Computed values

Calculations on Sc<sub>3</sub>Ru<sub>2</sub>Al (space group P4/mmm) with DFT-PBEsol yield a bulk modulus B of 120 GPa. With DFT (LDA), we obtain for an antimony substitutional on phosphorus (SbP) in BaInP (space group Pnma) (sublattice concentration 1/8) a DOS near E<sub>F</sub> (about ±0.4 eV) of 0.203 states/eV per atom. Calculations on a tin substitutional on thallium (SnTl) in Li<sub>3</sub>Tl (space group Fm-3m) (sublattice concentration 1/8) with AM05 (remark: doubtful: it includes the strain energy of another functional's geometry) yield a ΔE<sub>sub</sub> of -0.66 eV. Calculations on Co<sub>4</sub>NiIn<sub>5</sub> (space group P4/mmm) with hybrid DFT (HSE06) (remark: doubtful: it includes the strain energy of another functional's geometry) yield a ΔH<sub>f</sub> of 0.07 eV atom⁻¹. Calculations on SrScCuSSe2 (space group Cmcm) with DFT-PBEsol yield a bulk modulus B of 64 GPa. With DFT (r2SCAN), we obtain for a vanadium substitutional on aluminum (next to 6 Al and 6 Co) in Co<sub>2</sub>Al<sub>5</sub> (space group P6<sub>3</sub>/mmc) (sublattice concentration 1/20) a DOS near E<sub>F</sub> (about ±0.4 eV) of 0.315 states/eV per atom. Calculations on a neutral iridium monovacancy (VIr) in WMoIrRh (space group Pmmm) (32-atom supercell, elemental reference states) with DFT-PBEsol yield a formation energy of 4.10 eV. Calculations on a neutral cobalt monovacancy (VCo) in FrCoF<sub>3</sub> (space group P6<sub>3</sub>/mmc) (30-atom supercell, elemental reference states) with r2SCAN+rVV10 (remark: doubtful: the run may have ended in a false, metastable or unconverged electronic or spin state) yield a formation energy of 1.43 eV. Calculations on MgAg<sub>5</sub>Bi<sub>2</sub>Se<sub>8</sub> (space group I-4m2) (long dopant–dopant distance) with hybrid DFT (HSE06) (remark: doubtful: it includes the strain energy of another functional's geometry) yield a defect–defect interaction energy (negative if attractive) of -0.009 eV. With N12, we obtain for a (110)-oriented slab of TiRh<sub>8</sub> (≈11-Å-thick layer, film plane {100} in the underlying cubic frame, outermost Rh exchanged for Pd) a workfunction of 4.45 eV. With DFT (r2SCAN), we obtain for Fe<sub>3</sub>H<sub>4</sub>O<sub>2</sub>F<sub>8</sub> (space group C2/m) (remark: not the ground state) a DOS near E<sub>F</sub> (about ±0.4 eV) of 0.228 states/eV per atom, an electron spin polarization in an energy window around E<sub>F</sub> of -100 % and a maximum spin magnetic moment on a single atom of 4.056 Bohr magnetons. With MS1, we obtain for an aluminum substitutional on boron (AlB) in AlB2-type ZrB<sub>2</sub> (sublattice concentration 1/16) a DOS near E<sub>F</sub> (about ±0.4 eV) of 0.110 states/eV per atom. With r2SCAN+rVV10, we obtain for a cadmium substitutional on indium (CdIn) (next to 1 Ag, 6 In and 4 Ni) in Ni<sub>5</sub>AgIn<sub>9</sub> (space group P31m) (Cd doping level: 5.56%) a DOS near E<sub>F</sub> (about ±0.4 eV) of 0.311 states/eV per atom. With HISS, we obtain for a neutral strontium monovacancy (VSr) in Sr<sub>3</sub>MgP (space group Pm-3m) (40 atoms per supercell) a DOS near E<sub>F</sub> (about ±0.4 eV) of 0.676 states/eV per atom. Calculations on the (001) surface plane of VCr<sub>3</sub> (space group Cmcm) (6.0 Å thick film) with r2SCAN+rVV10 yield a workfunction of 5.00 eV. Calculations on a germanium substitutional on indium (GeIn) in La<sub>3</sub>InO (space group R-3m) (sublattice concentration 1/7) with DFT (r2SCAN) yield an a of 7.166 Å, a unit-cell parameter c of 8.778 Å, an average distance from the impurity site to the 12 nearest atoms of 3.532 Å and a volumetric strain based on volume per atom of -1.036 %.